{"formula": "zinc-blende GaP", "case": "H_i, defect charge of +1", "xc": "DFT (PBEsol)", "dNN(H–P) [Å]": 1.44, "dNN(H–Ga) [Å]": 1.89, "distance from H to each of its 2nd to 4th closest Ga neighbours [Å]": 3.02, "distance from H to each of its 2nd to 4th closest P neighbours [Å]": 3.14}